{"formula": "Ta2MnFeIr2Al2", "sg": "P-4m2", "xc": "LDA", "elastic stiffness coefficient c13 [GPa]": 201.9, "elastic stiffness coefficient c33 [GPa]": 381.1, "elastic stiffness coefficient c44 [GPa]": 126.5, "largest local magnetic moment (spin contribution) [μ_B]": 1.063, "magnetocrystalline anisotropy energy (positive for an easy axis) [meV atom⁻¹]": -0.034, "magneto-crystalline anisotropy energy (MAE) per volume (positive values favour an easy axis) [MJ/m³]": -0.405}